compound; case; theory; remark; In 3d XPS binding energy shift vs. the mean over In atoms in the defect-free film [eV]
amorphous InGaZnO₄ quenched at 3 K/ps; "In atom (neighbours O at 2.12, 2.12, 2.27, 2.40 and 2.46 Å; H at 1.75 Å; nearest metal In at 3.23 Å; 1.75 Å from the defect) at an O vacancy holding one H (charge -1; as H on metal; the missing O was bonded to 2 In and 1 Ga; nearest metals Ga at 1.5 Å, In at 1.8 Å, In at 2.3 Å, Zn at 3.1 Å and Zn at 3.2 Å)"; LAK ΔSCF on r²SCAN geometries; "not checked against measurements; a learned potential made the glass; it may ionize in a larger cell; metals trap two of the electrons, and in HSE06 such forms are almost never as stable as charge +1; without the cell's charged background, about 0.2 eV higher per unit of positive charge"; -0.57